Calculated properties

We ran OFR2 on the (11-20) facet of hexagonal ScVB₄ [P6/mmm] (9.1 Å thick layer) (remark: doubtful: it includes the strain energy of another functional's geometry) and found that its surface formation energy is 3.27 J/m².